{"compound": "aqueous oxidation of the Ge-Ge bond of GeH3-GeH3 (a cluster model of germanium) by ClO⁻", "system": "3 further explicit waters, etchant at 1 mol/L, one-step oxidation", "method": "ωB97M-V/SMD//B3LYP-D4", "remark": "this method missed its lab check", "Gibbs free energy of the reactant complex relative to the separated reactants at 25 °C [kJ/mol]": 32.1, "Gibbs energy of the transition state relative to the separated reactants (2 Ge-O bonds form, Ge-Ge breaks and O-Cl breaks, 25 °C) [kJ/mol]": 129.7, "relative Gibbs energy of the post-reaction complex (25 °C, separated reactants as zero) [kJ/mol]": -311.2}
{"compound": "HfSiO4", "space_group": "I41/amd", "system": "La on Hf's site next to P on Si's site, charge -1, spin 1/2, about C1 symmetry, nucleus: La with 8 O at 2.31 to 2.49 Å, part of the defect, 3.84 Å from the atom with the most spin", "method": "PBEsol on HSE06 geometries", "remark": "this charge is never the stable one", "∫(ρ↑ − ρ↓) dV over the atom's Voronoi cell [electrons]": 0.002}
{"compound": "w-AlN", "system": "Pd_Al, charge -2, spin 1/2, about Cs symmetry, nucleus: Pd with 4 N at 2.15 to 2.31 Å, part of the defect and with the most spin", "method": "HSE06", "∫(ρ↑ − ρ↓) dV over the atom's Voronoi cell [electrons]": 0.718, "net p-electron spin within the atom's projector augmented-wave sphere [electrons]": 0.012, "atomic d spin population ρ_d (PAW sphere) [electrons]": 0.644}
{"compound": "H-passivated Si(111)", "system": "reaction Si(SiH3)4(g) + H* → Si(SiH3)3* + SiH4(g) (exchange with a surface group; the two bonds swap partners) at a surface Si atom, 1.15 nm² cell", "method": "rev-vdW-DF2//r2SCAN+rVV10", "remark": "not checked against measurements", "barrier height referenced to the adsorbed state [eV]": 2.58, "saddle-point energy relative to the separated reactants [eV]": 2.21, "energy barrier of the reverse surface reaction, from adsorbed products [eV]": 2.77, "overall energy barrier including desorption (largest rise from any state to a later one) [eV]": 2.58}
{"compound": "O vacancy close to the o-Hf0.5Zr0.5O2(100)/a-SiO2 heterointerface", "system": "5.0 Å into the amorphous SiO2 from interface 1, total charge 0, reaction: Si-Si + HF → Si-F + H-Si", "method": "r2SCAN+rVV10", "remark": "one path at one site in one model; may include a change elsewhere in the stack; not checked against measurements", "forward reaction barrier [eV]": 1.25, "backward barrier [eV]": 3.08, "E_FS − E_IS [eV]": -1.82}
{"compound": "beta-Ga2O3", "space_group": "C2/m", "system": "Mo on Ga's site, charge +2, spin 1/2, on the Ga site with 6 O at a mean 2.00 Å, about Cs symmetry, nucleus: Mo with 6 O at 1.90 to 2.09 Å, part of the defect and with the most spin", "method": "DD-PBE0 on HSE06 geometries", "∫(ρ↑ − ρ↓) dV over the atom's Voronoi cell [electrons]": 0.818}
{"compound": "a Se vacancy with added O near the interface of amorphous Al2O3 on monolayer WSe2", "system": "1.6 Å into the monolayer WSe2 from interface 1", "method": "HSE06+D3(BJ)", "remark": "one site in one model", "total spin magnetisation in charge state 0 [Bohr magnetons]": 0.00, "distance from the O atom to its nearest bonded neighbor, W, in the 0 charge state [angstrom]": 2.063, "IAO charge of the O atom, charge state 0 [e]": -0.69}
{"compound": "4H-SiC(0001), with one OH on each top Si atom", "system": "ordered monolayer of the aminosilane C15H33NSi (O-H* + R-SiMe2(NMe2) → O-SiMe2R* + HNMe2, R = undec-10-enyl)", "method": "BEEF-vdW on rev-vdW-DF2 geometries", "remark": "not checked against measurements; on the hexagonally stacked one of this polytype's two terraces; a small difference, which magnifies errors; at one density or more, the reference surface relaxed to a lower form", "grafting energy per additional molecule between grafting densities of 2.04 and 2.44 nm⁻² (negative = favourable) [eV]": 0.8, "grafting energy per additional molecule between grafting densities of 2.44 and 3.05 nm⁻² (negative = favourable) [eV]": -0.9}